Computed values

formula, space group, case, theory, remark, result
elemental silicon, -, "Se-Cl pair (Se_Si–Clᵢ), charge 0, Cs symmetry, local vibrational mode: the only one, mainly a stretch of Si-Cl", DFT (r2SCAN), a nearby empty level may soften the modes too much, harmonic vibrational frequency 559 cm⁻¹; harmonic frequency calculated in the 64-atom host supercell with one k-point 557 cm⁻¹; harmonic frequency for ³⁷Cl substituted for ³⁵Cl on the defect Cl 553 cm⁻¹; harmonic vibrational frequency with silicon-30 substituted for silicon-28 at a site 2.05 Å from the defect's chlorine atom 551 cm⁻¹
clean (0001) surface of ruthenium, -, "band of the W-C stretch of C bonded to O and W (mixed with the skeletal bend at C bonded to O and Ru; 2 modes per cell) at the reacting site after the step W(CO)5* → W(CO)4* + CO* (earlier: W(CO)6 dissociates at its bond to CO), lateral cell size 1.0 nm²", rev-vdW-DF2, such values missed their lab check in r2SCAN+rVV10; the product may have lower forms, intensity-weighted harmonic frequency ΣI_iω_i/ΣI_i 418 cm⁻¹
clean (110) surface of molybdenum, -, "band of the bend of CH bonded to two C and Co (mixed with the C-C stretch of CH bonded to two C and Co; the highest in wavenumber of 6 such; 2 modes per cell) at the reacting site after the step CoCp(CO)2 → Co(C5H5)(CO)* + CO*, lateral cell size 1.1 nm²", r2SCAN+rVV10, such values missed their lab check in r2SCAN+rVV10; the product may have lower forms, intensity-weighted harmonic frequency ΣI_iω_i/ΣI_i 1432 cm⁻¹; ν̃_harm with H replaced by ²H 1307 cm⁻¹
gallium(III) nitride, -, "Fe-P pair (Fe_Ga–P_N), charge -1, Cs symmetry, local vibrational mode: the highest of 3, mainly a stretch of Ga-P, in a phonon gap", RPBE at r2SCAN's lattice, "its lab check passed, but had no case like this", harmonic vibrational frequency 469 cm⁻¹
beta-trisilicon tetranitride, -, "Ge-Mg pair (Ge_Si–Mg_Si), charge -1, Cs symmetry, local vibrational mode: the 2nd highest of 2, mostly of atoms other than the defect's Mg", HSE06 at r2SCAN's lattice, -, harmonic vibrational frequency 1205 cm⁻¹
"InGaZnO₄ (amorphous, surface OH: 6.9 nm⁻²)", -, "band of the antisymmetric Ga-O stretch of O bonded to three Ga and Zn (mixed with the Zn-O stretch of O bonded to three Ga and Zn; one mode per cell) at the reacting site before the step O-GaMe2* + H2O → O-GaMe(OH)* + CH4 (earlier: GaMe3 binds at O-H and loses Me as CH4), lateral cell size 1.2 nm²", DFT (PBEsol), "such values missed their lab check in r2SCAN+rVV10; one small patch, and a learned potential made the glass; noisy force constants; less sure, as it couples to atoms that were held", harmonic frequency 551 cm⁻¹
molybdenite (molybdenum(IV) sulfide), P6₃/mmc, "C-W pair (C_S–W_Mo), 2H polytype, at the measured lattice, charge -1, Cs symmetry, local vibrational mode: the 2nd highest of 3", hybrid DFT (HSE06), -, harmonic vibrational frequency 596 cm⁻¹
"SiO₂ (amorphous, surface OH: 4.1 nm⁻²)", -, "band of the antisymmetric C-H stretch of CH3 bonded to C (2 modes per cell) at the reacting site after the step O-H* + (O)2Hf(NEtMe)2* → (O)3Hf(NEtMe)* + HNEtMe (earlier: Hf(NEtMe)4 binds at O-H and loses NEtMe as HNEtMe, then the grafted group loses NEtMe as HNEtMe to another O-H), lateral cell size 1.5 nm²", r2SCAN+rVV10, "such values missed their lab check in r2SCAN+rVV10; one small patch, and a learned potential made the glass; the product may have lower forms", intensity-weighted harmonic frequency ΣI_iω_i/ΣI_i 3105 cm⁻¹; anharmonic vibrational frequency in the Morse approximation 2977 cm⁻¹; ν̃_harm with H replaced by ²H 2300 cm⁻¹
monoclinic ZrO2, P21/c, "Sc on Zr's site next to Si on Zr's site, charge -1, C1 symmetry, local vibrational mode: the 2nd highest of 3", DFT (r2SCAN), "its lab check passed, but had no case like this", harmonic vibrational frequency 873 cm⁻¹; wavenumber ν̃ in the harmonic approximation (Si-30 replacing Si-28 on the defect's Si site) 870 cm⁻¹
bixbyite indium sesquioxide, -, "Mg-N pair (Mg_In–N_O), charge +1, C1 symmetry, local vibrational mode: the highest of 2, mainly a stretch of O-N", PBEsol at r2SCAN's lattice, "its lab check passed, but had no case like this", harmonic vibrational frequency 1028 cm⁻¹
hydroxylated (001) surface of monoclinic HfO₂ with 7.6 bridging OH groups per nm², -, "band of the bend of OH bonded to two Hf (the 2nd highest in wavenumber of 5 such; 4 modes per cell) at the reacting site before the step O-H* + HfCl4 → O-HfCl3* + HCl, lateral cell size 1.1 nm²", r2SCAN+rVV10, such values missed their lab check in r2SCAN+rVV10, intensity-weighted harmonic frequency ΣI_iω_i/ΣI_i 723 cm⁻¹; ν̃_harm with H replaced by ²H 548 cm⁻¹
clean (111) surface of iridium, -, "band of the skeletal bend at CH bonded to two C and Ru (mixed with the antisymmetric Ru-C stretch of CH bonded to two C and Ru; the lower in wavenumber of 2 such; 2 modes per cell) at the reacting site after the step RuCp2 → Ru(C5H5)* + C5H5*, lateral cell size 1.0 nm²", DFT (PBEsol), such values missed their lab check in r2SCAN+rVV10; the product may have lower forms, intensity-weighted harmonic frequency ΣI_iω_i/ΣI_i 561 cm⁻¹
clean (111) surface of aluminum, -, "band of the antisymmetric deformation of CH3 bonded to N (mixed with the umbrella of CH3 bonded to N; 15 modes per cell) at the reacting site after the step Hf(NMe2)4 → Hf(NMe2)3* + NMe2*, lateral cell size 1.1 nm²", rev-vdW-DF2, such values missed their lab check in r2SCAN+rVV10; the product may have lower forms, intensity-weighted harmonic frequency ΣI_iω_i/ΣI_i 1436 cm⁻¹
2H-WSe2, P63/mmc, "Cl on Se's site next to interstitial H, 2H polytype, at the measured lattice, charge -1, Cs symmetry, local vibrational mode: the 3rd highest of 3", hybrid DFT (HSE06), -, harmonic vibrational frequency 837 cm⁻¹
aluminium arsenide, -, "Be-Si pair (Be_Al–Si_Al), charge 0, Cs symmetry, local vibrational mode: the 2nd highest of 3", PBEsol at r2SCAN's lattice, -, harmonic frequency calculated in the 64-atom host supercell with one k-point 474 cm⁻¹
zinc-blende InP, F-43m, "Mg on In's site next to interstitial H, charge 0, C3v symmetry, local vibrational mode: the 8th highest of 8, 2-fold degenerate, in a phonon gap", DFT (r2SCAN), "its lab check passed, but had no case like this; the cell may be too small", harmonic vibrational frequency 195 cm⁻¹; harmonic wavenumber with deuterium substituted for the hydrogen atom of the defect 192 cm⁻¹; harmonic vibrational wavenumber after ²⁴Mg → ²⁶Mg substitution of the defect Mg atom 194 cm⁻¹
"α-Al₂O₃(0001) (hydroxylated, bridging OH: 15.3 nm⁻²)", -, "band of the antisymmetric Al-O stretch of O bonded to two Al and Hf (mixed with the skeletal bend at Al bonded to six O; antisymmetric Al-O stretch of OH bonded to two Al; one mode per cell) at the reacting site after the step O-H* + Hf(OMe)4 → O-Hf(OMe)3* + MeOH, lateral cell size 1.4 nm²", DFT (PBEsol), "such values missed their lab check in r2SCAN+rVV10; the product may have lower forms; less sure, as it couples to atoms that were held", harmonic frequency 618 cm⁻¹
Si₀.₅Ge₀.₅(100)-(2×1):H (one H bonded to each dimer atom), -, "band of the rock of CH3 bonded to N (mixed with the rock of CH3 bonded to C; the higher in wavenumber of 2 such; 3 modes per cell) at the reacting site after the step Si-H* + Hf(NEtMe)4 → Si-Hf(NEtMe)3* + HNEtMe, lateral cell size 1.2 nm²", r2SCAN+rVV10, one random arrangement of the alloy; the product may have lower forms, intensity-weighted harmonic frequency ΣI_iω_i/ΣI_i 1239 cm⁻¹
β-Ga₂O₃(010) with no adsorbed species, -, "band of the antisymmetric Ga-N stretch of N bonded to two C and two Ga (mixed with the skeletal bend at N bonded to two C and two Ga; skeletal bend at Ga bonded to N and three O; one mode per cell) at the reacting site after the step SiMe3(NMe2) → SiMe3* + NMe2*, lateral cell size 1.4 nm²", DFT (PBEsol), such values missed their lab check in r2SCAN+rVV10; the product may have lower forms, harmonic frequency 486 cm⁻¹